DFT (r2SCAN) predicts that Mg3Cu8In (R3m) has an optical dielectric constant (real part, 633 nm) of -12 and an imaginary dielectric function ε2(633 nm) of 15.

DFT (r2SCAN) predicts that argyrodite-type Ag7TaS6 (Pc, monoclinic) has a Vzz at the Ta nucleus of -10.1 ×10²¹ V/m², an asymmetry parameter η of the Ta EFG tensor of 0.61, a magnitude of e²qQ/h at the Ta site of 774 MHz and a highest nuclear quadrupole resonance frequency of tantalum of 159 MHz.

r2SCAN+rVV10 gives orthorhombic CsTmCoS3 (Cmcm, orthorhombic) a bulk-to-shear modulus ratio of 1.56, a longitudinal wave speed cL of 3.67 km s⁻¹, a sound velocity vT (shear mode) of 2.16 km s⁻¹, a vm of 2.39 km s⁻¹, a characteristic Debye temperature Θ of 241 K and a κL,min of 0.51 W/(m K).

hybrid DFT (HSE06) predicts that orthorhombic CsCmNb2O7 (Pmc21, orthorhombic) has a computed minimum direct energy gap of 3.67 eV and a computed E_gap with SO coupling of 3.20 eV.

DFT (r2SCAN) predicts that tetragonal Pt2ZnAl (P4/mmm, tetragonal) has an elastic constant C11 of 356 GPa, an elastic constant C12 of 94.7 GPa, an elastic constant C13 of 155 GPa, an elastic constant C33 of 261 GPa, an elastic constant C44 of 74.0 GPa and an elastic constant C66 of 62.1 GPa.

DFT (r2SCAN) gives monoclinic Ba8GaSn2 (C2/m, monoclinic) a bulk modulus B0 of 16 GPa.

DFT (r2SCAN) gives orthorhombic LaEuZr2O7 (Imma, orthorhombic) a hole effective mass along [100] of 2.1 m0, a hole effective mass along the b axis of 14 m0 and a hole effective mass along the c axis of 16 m0.

DFT (r2SCAN) predicts that tetragonal MoFe3Pt12 (P4/mmm, tetragonal) has a volume magnetization μ0M of 0.038 T and a spin polarization P at the Fermi energy of 12 %.

DFT (r2SCAN) gives orthorhombic WMo5 (Cmmm, orthorhombic) an interband contribution to ε2 at 0.5 eV of 26, an interband contribution to ε2 at 0.75 eV of 23, an interband contribution to ε2 at 1 eV of 22, an interband contribution to ε2 at 1.25 eV of 19, an interband contribution to ε2 at 1.5 eV of 21 and an interband contribution to ε2 at 2 eV of 30.

DFT (r2SCAN) gives tetragonal RuIr2Zn (P4/mmm, tetragonal) a density of states at the Fermi level with spin-orbit coupling of 0.59 per eV per atom and a cohesion energy calculated with SO coupling of 5.21 eV per atom.

DFT (r2SCAN) predicts that rhombohedral AgZn2Ga (R3m, rhombohedral) has an average partial charge on silver by Bader partitioning of -0.19 e, an average partial charge on zinc by Bader partitioning of 0.14 e and an average partial charge on gallium by Bader partitioning of -0.08 e.

r2SCAN+rVV10 gives Sr2GeS4 (Pnma) a 4s-projected electron count per Ge site in the occupied bands of 1.1, a VBM-referenced center of mass of the occupied Ge 4s partial DOS of -10.16 eV, a 4p-projected electron count per Ge site in the occupied bands of 2.3, a 3p-projected electron count per S site in the occupied bands of 5.0 and a VBM-referenced center of mass of the occupied S 3p partial DOS of -1.86 eV.

r2SCAN+U gives monoclinic HfV2O6 (Cm, monoclinic) a net spin moment of 0.0 μB per atom.

r2SCAN shifted to the HSE06 gap predicts that orthorhombic PtSiP (Pbca, orthorhombic) has a refractive index extrapolated to infinite wavelength of 4.34, a high-frequency dielectric constant of 18.8, an index of refraction at 589 nm of 4.58, a long-wavelength Δn of 0.410, an optical anisotropy Δn (589 nm) of 0.405 and an energy at which direct absorption first reaches 1 per micrometre of 1.10 eV.

DFT (r2SCAN) predicts that orthorhombic Sr3Ca4Sn3N2 (Cmmm, orthorhombic) has a N(EF) of 0.14 per eV per atom.

DFT (r2SCAN) gives monoclinic YMg5Ag6 (P2/m, monoclinic) a bulk modulus B0 of 69 GPa.

DFT (r2SCAN) predicts that orthorhombic YMg5Ni2 (Immm, orthorhombic) has a 4d-projected electron count per Y site in the occupied bands of 2.3, a mean energy of the filled yttrium 4d states measured from the Fermi level of -1.71 eV, a 3d-projected electron count per Ni site in the occupied bands of 9.1 and a mean energy of the filled nickel 3d states measured from the Fermi level of -1.59 eV.

r2SCAN+rVV10 gives the 121Sb Mössbauer spectrum of Cs3SbTe4 (I-43m) a Sb Mössbauer isomer shift with respect to InSb of 0.59 mm/s and a Sb quadrupole coupling constant of 0.00 mm/s.

DFT (r2SCAN) predicts that cubic RhZn3Ga (P213, cubic) has a reflectance at 450 nm of 58 %, a reflectance at 550 nm of 53 %, a reflectance at 633 nm of 56 % and a reflectance at 650 nm of 57 %.

DFT (r2SCAN) gives tetragonal BaIr2GaGe (I4mm, tetragonal) a bare conduction-electron plasma energy Ep of 3.81 eV, a minimum principal-axis bare plasma energy ħω_p,min of 3.09 eV, a lowest-energy plasmon of 12.43 eV, a total solar absorptance of an opaque surface of 51 %, a visible transmittance T_vis at a film thickness of 10 nm of 31 % and a hyperbolic bandwidth of 0.21 eV.

DFT (r2SCAN) predicts that Sc2NiAu3 (P4mm) has a Vzz at the Ni nucleus of -4.85 ×10²¹ V/m², an asymmetry parameter η of the Ni EFG tensor of 0.00, a magnitude of e²qQ/h at the Ni site of 19.0 MHz and a highest nuclear quadrupole resonance frequency of nickel of 9.50 MHz.

DFT (r2SCAN) predicts that monoclinic Zr2NiCu (Pm, monoclinic) has a Vzz at the Ni nucleus of 3.78 ×10²¹ V/m², an asymmetry parameter η of the Ni EFG tensor of 0.13, a magnitude of e²qQ/h at the Ni site of 14.8 MHz, a highest nuclear quadrupole resonance frequency of nickel of 7.42 MHz, a Vzz at the Cu nucleus of 4.97 ×10²¹ V/m² and an asymmetry parameter η of the Cu EFG tensor of 0.02.

DFT (r2SCAN) predicts that orthorhombic CeNiSn2 (Cmcm, orthorhombic) has a Ni–Sn nearest-neighbor distance of 2.46 Å and a Ce–Sn nearest-neighbor distance of 3.37 Å.

DFT (r2SCAN) gives tetragonal Ca2Ag3Zn4In (P-4m2, tetragonal) a N(EF) of 0.48 per eV per atom.